Simulation summary

Formula, Symmetry, Method, Result
Li2ThN2, P-3m1, r2SCAN meta-GGA, electronic dielectric constant 6.21; lowest zone-center optical phonon frequency 217 cm-1; maximum zone-center phonon frequency with LO-TO splitting 669 cm-1
Li3VO4, I-42m, r2SCAN meta-GGA, formation enthalpy -2.54 eV atom⁻¹